DFT results

When the removal of one surface atom as IrCl2(g) on Ir(111), with a quarter layer of O in fcc hollows (2×2), after adsorbing 11.8 Cl per nm² (A = 1.02 nm² per surface cell) is calculated with r2SCAN+rVV10 (remark: not checked against measurements; a rebuilt layer, which a real surface needn't reach; an upper bound; its electronic state is in doubt; r2SCAN+rVV10's magnetism here may be an artefact), the ΔE_rem (minimum over sites found, any ligands supplied by the surface) is 4.14 eV.
We ran hybrid DFT (HSE06) on Ni replacing Zn in ZnO (charge +1, spin 3/2, about C3v symmetry, nucleus: Ni with 4 O at 1.86 to 1.87 Å, part of the defect and with the most spin) (remark: transition-metal guests' couplings missed their lab check; much of the isotropic part may be the PAW potential's error; the orbital term is left out, and may be large) and found that its isotropic component of the nickel-61 hyperfine tensor is 74.5 MHz.
We ran DFT (PBEsol) on interstitial C at the coincidence interface of B20 CoSi(001) with Ru(0001) (1 solute per 0.96 nm², 5:15 surface unit cell match, twist angle 11.6°, Ru strain 2.5% and -1.4%) (remark: the same calculation in r2SCAN missed its lab check; an idealized interface, with no sites tried inside the Ru; the interface was relaxed in a higher electronic state; the conductor would break within itself first) and found that its change in Griffith work of interfacial separation per solute atom (Rice-Wang, negative if embrittling), solute on the CoSi fracture surface is 0.87 eV.
When Hf0.5Zr0.5O2 (polar orthorhombic Pca2₁) doped with Sc on 6.25% of the cation sublattice and charge-balanced by vacancies on 1.56% of O sites (epitaxially strained to the (111) plane of the polar phase at -1% biaxial strain, in its own lowest-energy orientation, single Hf15Zr15Sc2O63 SQS) is calculated with r2SCAN+rVV10, the effective CN of Sc is 6.3, the average bond length lav of Sc is 2.130 Å, the effective CN of Hf is 6.7, the average bond length lav of Hf is 2.123 Å, the effective CN of Zr is 6.7 and the average bond length lav of Zr is 2.136 Å.
When the first transition state in the aqueous cleavage of the Ge-O bond of GeCl2(OH)-OGeH3 (a cluster model of GeO2) by H2O2 (keeping its O-O bond) (3 further explicit waters, etchant at 1 mol/L, associative path; at this point: Ge-O forms and H transfer) is calculated with B3LYP-D4/C-PCM, the Ge-O bond distance (bond to the leaving group) is 1.786 Å, the magnitude of the imaginary frequency ν‡ is 397 1/cm, the bond-forming Ge–O distance is 2.096 Å and the angle between the forming bond and the leaving-group bond is 84 deg.
When a loss peak (mostly the O-H stretch of OH bonded to Ge) in the infrared difference spectrum (after less before, reacting groups only, field normal to the surface, 20 cm-1 line width) of the step O-H* + Hf(NMe2)4 → O-Hf(NMe2)3* + HNMe2 on dimerized Ge(100)-(2×1) slab with one Ge–OH and one Ge–H bond per dimer (all Ge–OH on the same side of the row) (A_cell = 1.3 nm²) is calculated with r2SCAN+rVV10 (remark: the product may have lower forms), the harmonic frequency is 3761 1/cm.
When a Zn atom (bonded to 4 O; 2.49 Å from the defect) at interstitial H (charge +1; as a hydroxyl; nearest metals Zn at 2.3 Å, Zn at 2.3 Å, Zn at 2.5 Å, Zn at 2.5 Å and In at 2.6 Å) in amorphous oxide of In and Zn in the atomic ratio 1:3 is calculated with LAK on r2SCAN geometries (remark: such values missed their lab check; a learned potential made the glass), the ⁶⁷Zn quadrupolar coupling constant C_Q is -14.1 MHz.
When SiCl3N(CH3)2 adsorbed on the Si-terminated (112) surface of tetragonal MoSi2 is calculated with RPBE//rev-vdW-DF2 (remark: the same calculation in rev-vdW-DF2 missed its lab check), the adsorption energy (negative values indicate binding) is 0.36 eV and the formation energy against CH4(g), NH3(g), SiH4(g), HCl(g) and H2(g) is 0.17 eV.
When the gas-phase dissociative ionization e⁻ + HiPr-amd → (CH3)2CHNC(CH3)NH⁺ (rearranged) + iPr + 2 e⁻ (parent molecule: N,N'-diisopropylacetamidine) is calculated with r2SCAN-D4//ωB97X-D3(BJ), the thermochemical onset at 0 K is 8.83 eV.
When Ti(CH3NCH2)(N(CH3)2)3 adsorbed on Si-terminated TiSi(210) (axes b < c < a) is calculated with RPBE//rev-vdW-DF2 (remark: the same calculation in rev-vdW-DF2 missed its lab check), the formation energy relative to Ti(s), CH4(g), NH3(g) and H2(g) is 9.13 eV.
We ran r2SCAN+rVV10 on Sc-doped wurtzite AlN with Sc on 25% of cation sites ((0001) growth plane, +1% biaxial strain, disorder represented by a single quasi-random Al36Sc12N48 supercell) (remark: this method missed its lab check) and found that its electromechanical coupling coefficient k_t² is 20.8 %.
When ScIr3B [Pm-3m, cubic] (r2SCAN-optimized geometry) is calculated with hybrid DFT (HSE06), the product of bulk resistivity and electron mean free path, ρ₀λ, for constant mean free path is 15.2 ×10⁻¹⁶ Ω m².
We ran PBEsol (partly with r2SCAN force constants) + T-matrix and Boltzmann transport on Ru on Si's site in diamond cubic Si [Fd-3m] (neutral, 1e20 defects/cm³) (remark: the same calculation in r2SCAN missed its lab check; from a small supercell, whose images affect the defect strongly) and found that its average rate of phonon scattering by defects at 1 THz is 0.32 ns⁻¹, its average rate of phonon scattering by defects at 1.5 THz is 2.6 ns⁻¹, its average rate of phonon scattering by defects at 2 THz is 26 ns⁻¹, its average rate of phonon scattering by defects at 3 THz is 82 ns⁻¹, its average rate of phonon scattering by defects at 4 THz is 81 ns⁻¹ and its average rate of phonon scattering by defects at 6 THz is 80 ns⁻¹.
We ran DFT (r2SCAN) on Pt [Fm-3m, cubic] ((111)[11-2] shear loading, all other σij = 0) (remark: a lower, probably false magnetic state was set aside; run without spin, though a magnetic state lies lower at the highest stress) and found that its strain along the plane normal under 7% shear is 1.5 % and its strain along the plane normal under 10.5% shear is 2.3 %.
When near-interface regular oxygen atom, a-Al2O3 on a-In3GaZn2O8 (2.1 Å into the amorphous Al2O3 from interface 2, total charge +1, reaction: O-H → H on another O, sought towards the channel's middle) is calculated with HISS (remark: one path at one site in one model; an end point may not be fully relaxed; not checked against measurements), the forward barrier height is 0.84 eV, the reverse activation energy is 0.24 eV and the reaction energy is 0.60 eV.
When the coherent twin boundary on (111) in Pb [Fm-3m] is calculated with DFT (r2SCAN) (remark: not checked against measurements), the planar fault energy is 25.4 mJ/m² and the unrelaxed fault energy is 27.4 mJ/m².